Simulation summary

compound, case, functional, remark, result
rutile-phase TiO₂ with 4 substitutional Ge on the Ti sublattice per 8-formula-unit supercell, "one SQS realization, zero-stress geometry, s.g. Cm, axes in the parent rutile setting with a ≤ b", PBEsol, not checked against measurements; undoped rutile TiO2 comes out much too soft; includes local shifts around the defects, mean polar displacement of Ti along a 0.034 Å; mean polar displacement of Ti along b 0.034 Å; mean polar displacement of Ti along c 0.003 Å
Ti-site-substituted CaTiO₃ in the perovskite structure (4 Sn per 8 f.u.), "P1, one SQS, σij = 0, pseudocubic frame with a ≤ b ≤ c", LDA, not checked against measurements; includes local shifts around the defects, mean polar displacement of Ti along a 0.016 Å; mean polar displacement of Ti along b 0.045 Å; mean polar displacement of Ti along c 0.041 Å
rutile TiO2 with 2 Te for Ti in 8 formula units, "one quasi-random cell, stress-free, space group Cm, the ideal rutile cell's axes a ≤ b", PBEsol, not checked against measurements; undoped rutile TiO2 comes out much too soft; includes local shifts around the defects, mean polar displacement of Ti along a 0.016 Å; mean polar displacement of Ti along b 0.016 Å; mean polar displacement of Ti along c 0.132 Å
rutile TiO₂/SnO₂ (100) superlattice, "2 and 1 cation planes in turn, stress-free, space group Pnn2, the ideal rutile cell's axes", r²SCAN+rVV10, not checked against measurements; the rutile cell can't hold a distortion that may lower it; functionals disagree on how polar it is; undoped rutile TiO2 comes out much too soft, mean polar displacement of Ti along a 0.000 Å; mean polar displacement of Ti along b 0.000 Å; mean polar displacement of Ti along c 0.080 Å
rutile TiO₂ with 1 Pb_Ti and 2 H_i per 8-f.u. cell, "most stable of the configurations tested, unstressed, monoclinic Cm, axes as in ideal rutile with a ≤ b", r²SCAN+rVV10, not checked against measurements; undoped rutile TiO2 comes out much too soft; includes local shifts around the defects, mean polar displacement of Ti along a 0.004 Å; mean polar displacement of Ti along b 0.015 Å; mean polar displacement of Ti along c 0.000 Å; ionic polarization from formal charges 2.6 μC/cm²
8-formula-unit anatase TiO₂ cell containing 1 Ta_Ti and 1 N_O, "lowest-energy configuration found, zero stress, space group Cm, ideal anatase axes with a ≤ b", r²SCAN+rVV10, not checked against measurements; includes local shifts around the defects, mean polar displacement of Ti along a 0.000 Å; mean polar displacement of Ti along b 0.006 Å; mean polar displacement of Ti along c 0.026 Å; ionic polarization from formal charges 4.0 μC/cm²
perovskite SrTiO3 with 1 Sr vacancy and 1 O vacancy in 4 formula units, "lowest arrangement found, stress-free, space group P1, pseudocubic axes a ≤ b ≤ c", r²SCAN+rVV10, not checked against measurements; functionals disagree on whether it's polar; omits the quantum motion that keeps real SrTiO3 non-polar; includes local shifts around the defects, mean polar displacement of Ti along a 0.061 Å; mean polar displacement of Ti along b 0.032 Å; mean polar displacement of Ti along c 0.158 Å
Zr-substituted anatase TiO₂ (4 Zr on Ti sites per 8 formula units), "single SQS, zero stress, space group P21, ideal anatase axes with a ≤ b", PBEsol, not checked against measurements; functionals disagree on how polar it is; includes local shifts around the defects, mean polar displacement of Ti along a 0.031 Å; mean polar displacement of Ti along b 0.031 Å; mean polar displacement of Ti along c 0.000 Å